1. wurtzite GaN, complex formed by O at the N position and a missing Ga atom, charge -2, atom: Ga with 1 O at 1.90 Å and 3 N at 1.92 to 1.95 Å, 1.9 Å from the defect: r2SCAN QTAIM atomic charge of Ga in the ground state 1.68 e, defect-induced change in the Bader charge on gallium 0.07 e
2. beta-Ga2O3 in C2/m, Sn on Ga's site next to interstitial O, charge -1, on the O site with 3 Ga at 1.84 to 1.94 Å and the Ga site with 6 O at 1.94 to 2.07 Å, atom: Ga with 5 O at 1.86 to 1.96 Å, 2.0 Å from the defect: r2SCAN QTAIM atomic charge of Ga in the ground state 1.95 e, defect-induced change in the Bader charge on gallium 0.04 e
3. clean amorphous InGaZnO₄, surface Ga atom (bonded to 4 O, and to F of the adsorbate; 1.7 Å below the adsorbate-free surface's top heavy atom) beside intact adsorbed XeF2, 0.86 nm⁻² coverage: r2SCAN on r2SCAN+rVV10 geometries (remark: one small patch, and a learned potential made the glass; at best metastable, as a reacted form is lower) atoms-in-molecules (AIM) charge on Ga in the ground state 1.90 e, Ga Bader charge (core-hole state, incl. hole charge) 2.29 e
4. zinc-blende GaAs in F-43m, interstitial H, charge -1, atom: Ga with 1 H at 1.66 Å and 4 As at 2.44 to 2.91 Å, 1.7 Å from the defect: r2SCAN QTAIM atomic charge of Ga in the ground state 0.76 e, defect-induced change in the Bader charge on gallium 0.09 e